Computed values

spinel MgTi2O4, +1% isotropic strain within the (001) plane by PBEsol → N(E) within ~0.4 eV of EF 0.576 states/eV per atom, DOS spin polarization near EF 6.97 %, largest atomic spin magnetic moment 0.129 Bohr magnetons
Li2AuSb (space group F-43m) by PBEsol → ΔEf -0.6 eV/atom
2H-SiC (space group P63mc), +1.2% biaxial strain in the (10-10) plane by MEAM (force field) → strain energy 4.745 meV per atom, avg. in-plane stress (+ = tension) 6.005 GPa
GaAlN2 (space group Pmc21), -3% uniaxial strain along [010], other dimensions held by r2SCAN → electron effective mass m* 0.27 m₀
InAlO3 (space group Cm) by PBE → shortest center-to-vertex distance in the Al coordination polyhedron 1.812 angstrom, longest Al–X distance (X = first-shell neighbor) 2.061 angstrom
monoclinic GaAlAs2 (space group #8), -1.6% isotropic strain within the (100) plane by HSE06@PBE → calculated E_gap 1.7 eV
trigonal Hf4SSe6Te (space group #156), uniaxially strained by +3% along [1-100], zero transverse strain by PBE+D3(BJ) → strain energy 6.804 meV per atom, uniaxial stress (tension positive) 3.053 GPa
NbTaC2 (space group P4/mmm) by r2SCAN (remark: without LO-TO splitting) → top zone-centre optical mode 608 1/cm